DFT results

Ba2O6RhV in Fm-3m by PET-OMAD-S (machine-learned potential) → modulus of rigidity (Hill average) 90.80 GPa, Young's modulus (Voigt–Reuss–Hill average) 232.6 GPa, elastic constant C11 274.4 GPa, elastic constant C12 128.3 GPa, elastic constant C44 105.1 GPa, Poisson's ratio ν_H in the Hill approximation 0.281
K2CaMg2Te4 in C2/m by DFT (PBEsol) → modulus of rigidity (Hill average) 11.23 GPa, Young's modulus (Voigt–Reuss–Hill average) 28.41 GPa, Poisson's ratio ν_H in the Hill approximation 0.265, v_L (polycrystal) 3.072 km s⁻¹, polycrystalline transverse sound velocity 1.738 km s⁻¹
Ti4NbCu3 in P4/mmm by MACE-MPA-0 (machine-learned potential) → modulus of rigidity (Hill average) 23.42 GPa, Young's modulus (Voigt–Reuss–Hill average) 65.62 GPa, elastic constant C11 127.8 GPa, elastic constant C12 122.3 GPa, elastic constant C13 98.82 GPa, elastic constant C33 112.9 GPa
Ba4HIN2 in R-3m by MACE-MPA-0 (machine-learned potential) → modulus of rigidity (Hill average) 16.76 GPa, Young's modulus (Voigt–Reuss–Hill average) 43.45 GPa, elastic constant C11 60.94 GPa, elastic constant C12 26.99 GPa, elastic constant C13 21.79 GPa, elastic constant C33 57.64 GPa
Ga4GeAs2Se in I-42m by SevenNet-0 (machine-learned potential) → modulus of rigidity (Hill average) 19.45 GPa, Young's modulus (Voigt–Reuss–Hill average) 51.32 GPa, elastic constant C11 68.66 GPa, elastic constant C12 39.69 GPa, elastic constant C13 36.05 GPa, elastic constant C33 65.89 GPa
IrRuSi2 in Pmn2_1 by PET-OMat-S (machine-learned potential) → modulus of rigidity (Hill average) 110.2 GPa, Young's modulus (Voigt–Reuss–Hill average) 283.4 GPa, Poisson's ratio ν_H in the Hill approximation 0.286, v_L (polycrystal) 5.929 km s⁻¹, polycrystalline transverse sound velocity 3.247 km s⁻¹, Debye temperature from elastic constants 448.5 K
AsGaSeSi in P3m1 by SevenNet-l3i5+D3(BJ) (machine-learned potential) → modulus of rigidity (Hill average) 19.21 GPa, Young's modulus (Voigt–Reuss–Hill average) 49.44 GPa, elastic constant C11 104.7 GPa, elastic constant C12 43.82 GPa, elastic constant C13 19.23 GPa, elastic constant C33 35.69 GPa
GeSiSn2 in Cm by MACE-MPA-0 (machine-learned potential) → modulus of rigidity (Hill average) 15.05 GPa, Young's modulus (Voigt–Reuss–Hill average) 40.99 GPa, highest Γ-point phonon frequency of the simulation cell 306.7 cm^-1, enthalpy of mixing ΔH_mix from the Cmme end members GeSi3 and GeSn3 73.04 meV per atom, Poisson's ratio ν_H in the Hill approximation 0.361, Vickers hardness predicted by an empirical model 2.273 GPa
Ti4AlSn in C2/m by PET-OMAD-S (machine-learned potential) → modulus of rigidity (Hill average) 61.80 GPa, Young's modulus (Voigt–Reuss–Hill average) 156.5 GPa, Poisson's ratio ν_H in the Hill approximation 0.266, v_L (polycrystal) 5.957 km s⁻¹, polycrystalline transverse sound velocity 3.363 km s⁻¹, Debye temperature from elastic constants 432.5 K
Ba3P4Zn2 in C2/m by DFT (PBEsol) → modulus of rigidity (Hill average) 32.44 GPa, Young's modulus (Voigt–Reuss–Hill average) 80.36 GPa, Poisson's ratio ν_H in the Hill approximation 0.239, v_L (polycrystal) 4.365 km s⁻¹, polycrystalline transverse sound velocity 2.558 km s⁻¹, Debye temperature from elastic constants 289.5 K
CuGeP3Si in Cm by PET-OMAD-S (machine-learned potential) → modulus of rigidity (Hill average) 44.53 GPa, Young's modulus (Voigt–Reuss–Hill average) 115.4 GPa, Poisson's ratio ν_H in the Hill approximation 0.296, v_L (polycrystal) 6.288 km s⁻¹, polycrystalline transverse sound velocity 3.384 km s⁻¹, Debye temperature from elastic constants 426.8 K
BaLiP in Cmcm by PET-OMAD-S (machine-learned potential) → modulus of rigidity (Hill average) 27.99 GPa, Young's modulus (Voigt–Reuss–Hill average) 67.71 GPa, Poisson's ratio ν_H in the Hill approximation 0.209, v_L (polycrystal) 4.412 km s⁻¹, polycrystalline transverse sound velocity 2.675 km s⁻¹, Debye temperature from elastic constants 301.8 K
lanthanum ditelluride (LaTe2) in Pmmn by DFT (PBEsol) → modulus of rigidity (Hill average) 30.50 GPa, Young's modulus (Voigt–Reuss–Hill average) 78.14 GPa, highest Γ-point phonon frequency of the simulation cell 154.4 cm^-1, Poisson's ratio ν_H in the Hill approximation 0.281, v_L (polycrystal) 3.752 km s⁻¹, polycrystalline transverse sound velocity 2.071 km s⁻¹
GeTaV in Imma by MACE-MPA-0 (machine-learned potential) → modulus of rigidity (Hill average) 78.68 GPa, Young's modulus (Voigt–Reuss–Hill average) 208.3 GPa, Poisson's ratio ν_H in the Hill approximation 0.324, v_L (polycrystal) 5.243 km s⁻¹, polycrystalline transverse sound velocity 2.676 km s⁻¹, Debye temperature from elastic constants 359.2 K
Sc2SSe2 in Immm by DFT (PBEsol) → modulus of rigidity (Hill average) 36.44 GPa, Young's modulus (Voigt–Reuss–Hill average) 89.51 GPa, Poisson's ratio ν_H in the Hill approximation 0.228, v_L (polycrystal) 4.970 km s⁻¹, polycrystalline transverse sound velocity 2.949 km s⁻¹
Mg2YFe2 in I4/mmm by SevenNet-0 (machine-learned potential) → modulus of rigidity (Hill average) 7.06 GPa, Young's modulus (Voigt–Reuss–Hill average) 20.21 GPa, elastic constant C11 59.10 GPa, elastic constant C12 50.72 GPa, elastic constant C13 46.23 GPa, elastic constant C33 49.58 GPa